NaNbS2 (space group No. 194)
functional: r2SCAN
electronic permittivity by r2SCAN: 10.60

ZrCuSiAs-type AsLaOZn (space group No. 129)
functional: r2SCAN
electronic permittivity by r2SCAN: 8.84

wurtzite zinc sulfide
functional: r2SCAN
electronic permittivity by r2SCAN: 5.38
experiment: ZnS (zincblende, F-43m): electronic permittivity = 5.14

Ba3In2O5Te (space group No. 123)
functional: r2SCAN
electronic permittivity by r2SCAN: 5.23

Bi4I2O5 (space group No. 14)
functional: r2SCAN
electronic permittivity by r2SCAN: 5.37

Sr2MgWO6 (space group I4/m)
functional: r2SCAN
electronic permittivity by r2SCAN: 4.05

NaORb (space group No. 129)
functional: r2SCAN
electronic permittivity by r2SCAN: 3.11

Al5Sb3Te3 (space group No. 25)
functional: r2SCAN
electronic permittivity by r2SCAN: 8.43